Computed values

underdense amorphous InGaZnO4 of density 5.24 g/cm³, hydroxyl's O at interstitial H (charge +1) / LAK with a full core hole on r²SCAN geometries (remark: such values missed their lab check; a learned potential made the glass; some sites aren't minima in HSE06; some sites include a lasting rearrangement of the glass) / centroid energy Ec of the O K-edge X-ray absorption spectrum (integration window 528–548 eV, 1 eV broadening, measured ZnO peak as energy calibrant, smallest value for 36 sites): 538.86 eV / O K-edge absorption centroid (528–548 eV, 1 eV broadening, calibrated to the measured ZnO peak, maximum over 36 sites): 539.74 eV / 1σ spread of the O K-edge absorption centroid over 36 sites: 0.24 eV / spectral centroid Ec of the O K-edge absorption over 528–548 eV at 1 eV broadening, calibrated using the measured ZnO peak and averaged over the 5 sites with 1 Ga + 1 Zn coordination: 539.29 eV / centre of gravity of the oxygen K-edge absorption spectrum over 528–548 eV, with 1 eV broadening and calibration to the measured peak of ZnO, averaged across the 4 sites with 2 In as bonded neighbours: 539.19 eV / spectral centroid Ec of the O K-edge absorption over 528–548 eV at 1 eV broadening, calibrated using the measured ZnO peak and averaged over the 6 sites with 2 In + 1 Zn coordination: 539.02 eV